DFT results

formula  symmetry  method  formation energy per atom [eV atom⁻¹]
CaMgPH  R-3m  DFT (r2SCAN)  -0.94